DFT results

initially clean Rh(111) after adsorption of 8.0 S atoms per nm², reaction S(g) → S(surface), 0.75 nm² cell by rev-vdW-DF2//r²SCAN+rVV10 (remark: r2SCAN+rVV10 missed its lab check; r2SCAN+rVV10's magnetism here may be an artefact) -> mean energy of reaction for building up this coverage from zero -5.01 eV